With r²SCAN, we obtain for Y3MgRh4 (R-3m) a superconducting transition temperature for μ* = 0.10 of 0.00 K and a superconducting transition temperature for μ* = 0.16 of 0.00 K. With r²SCAN, we obtain for Co2PdTe4 (Fd-3m) a superconducting transition temperature for μ* = 0.10 of 0.18 K and a superconducting transition temperature for μ* = 0.16 of 0.00 K. Calculations on hafnium metal (P6/mmm) with PBEsol + SOC yield a superconducting transition temperature for μ* = 0.10 of 0.66 K and a superconducting transition temperature for μ* = 0.16 of 0.11 K. With r²SCAN, we obtain for MgTi3N (Pm-3m) a superconducting transition temperature for μ* = 0.10 of 0.46 K and a superconducting transition temperature for μ* = 0.16 of 0.00 K. Calculations on Nb2Ni (I4/mcm) with r²SCAN yield a superconducting transition temperature for μ* = 0.10 of 8.1 K and a superconducting transition temperature for μ* = 0.16 of 4.5 K. Calculations on α-NbPd3 with r²SCAN yield a superconducting transition temperature for μ* = 0.10 of 0.00 K and a superconducting transition temperature for μ* = 0.16 of 0.00 K. With r²SCAN, we obtain for Sc3IrZn3Ge2 (P-62m) a superconducting transition temperature for μ* = 0.10 of 1.3 K and a superconducting transition temperature for μ* = 0.16 of 0.30 K.